{"compound": "wurtzite ZnO", "space_group": "P6_3mc, hexagonal", "system": "biaxially strained by +1.6% in the (10-10) plane, cell otherwise fixed", "method": "HSE06", "calculated smallest direct gap [eV]": 2.234, "experiment": "unstrained ZnO (P63mc): band gap = 3.3 eV (298 K)"}
{"compound": "PdPtNi2Ge2", "space_group": "P4mm", "method": "r²SCAN", "lattice constant a [Å]": 3.625, "lattice constant c [Å]": 6.177, "density [g/cm³]": 11.54, "mean distance to the nearest neighbour [Å]": 2.391}
{"compound": "RbBrF2", "space_group": "P6_3/mmc, hexagonal", "method": "PBEsol", "volume [Å³ per atom]": 27.0}
{"compound": "BaSnF4", "space_group": "Amm2", "method": "r2SCAN+rVV10", "volume [Å³ per atom]": 18.7}
{"compound": "AgVF6", "space_group": "C2/m, monoclinic", "system": "uniaxial [010] strain of -1%", "method": "WC", "calculated smallest direct gap [eV]": 1.019}
{"compound": "NaTlS", "space_group": "P3m1, trigonal", "method": "PBEsol", "volume [Å³ per atom]": 26.5}
{"compound": "MnSn2", "space_group": "Pnnm, orthorhombic", "method": "PBEsol", "remark": "not the ground state", "formation energy [eV per atom]": 0.18, "experiment": "MnSn2 (tetragonal, I4/mcm): formation enthalpy = -27.4 kJ/mol, or -0.0947 eV/atom (298 K)"}
{"compound": "NaZnSeH", "space_group": "R-3m, rhombohedral", "method": "M06-SX", "calculated smallest direct gap [eV]": 3.666}
{"compound": "Cu4Zn2Si2Se5S3", "space_group": "P1, triclinic", "method": "PBEsol", "remark": "doubtful", "mean electronic relative permittivity": 8.773, "long-wavelength refractive index (mean over directions)": 2.962}
{"compound": "RuIr3", "space_group": "Cmmm, orthorhombic", "method": "r2SCAN+SOC", "volume [Å³ per atom]": 14.0}
{"compound": "ZnCdPb2P3As", "space_group": "P1, triclinic", "method": "PBEsol", "density of states within about 0.2 eV of the Fermi level [states/eV per atom]": 0.042}
{"compound": "Sc2CuAgSn2S6", "space_group": "Cm, monoclinic", "method": "HSE06", "volume [Å³ per atom]": 22.0}